one-shot HSE06 on r²SCAN+rVV10 orbitals and geometries predicts that an unsupported (110) slab of rutile TiO<sub>2</sub> (space group P42/mnm) containing 6 cation layers (2×1 cell, bare, doped with 1 Ta for Ti and 1 N for O per 38 Å² cell, dopants in the outermost cation layer) (remark: the same calculation in r2SCAN+rVV10 missed its lab check) has a Ta dopant segregation energy from the center of the film (negative favors segregation) of -0.376 eV per Ta.

r²SCAN on r²SCAN+rVV10 geometries predicts that a free-standing (101) film of 6 cation layers cut from tetragonal (P42/nmc) ZrO2 (indexed on a 3.6 × 3.6 × 5.2 Å cell, bare, doped with 1 Ta for Zr and 1 N for O per 45 Å² cell, dopants in the outermost cation layer) (remark: the same calculation in r2SCAN+rVV10 missed its lab check) has a Ta dopant segregation energy from the center of the film (negative favors segregation) of -0.261 eV per Ta.